First-principles data

FeCo2Al8 (space group Immm)
functional: derived from the RPA on formation and cohesion (on r²SCAN's orbitals)
gravimetric heat of formation (RPA, exothermic positive): 0.808 kJ/g

Mg<sub>2</sub>TiS<sub>4</sub> (space group Cmmm, #65)
functional: derived from the RPA on formation and cohesion (on r²SCAN's orbitals)
gravimetric heat of formation (RPA, exothermic positive): 4.743 kJ/g